First-principles data

crystal & space group & system & method & remark & electronic density of states near the Fermi level (within about 0.4 eV) [states/eV per atom] \\
\hline
Nb9TeSe5 & #42 & - & rev-vdW-DF2 & doubtful: the average over energy may be far from the value at the Fermi level itself, and can even change the other way & 0.543 \\
TiHf2Ge2 & #127 & - & AM05 & - & 0.779 \\
TiCrIr6 & P-6m2 & - & optPBE-vdW & - & 0.630 \\
SnLa4SbSe2 & #10 & neutral Sn antisite on the Se site (site 2 of 2), 32-atom cell & HSE06 hybrid DFT & - & 0.243 \\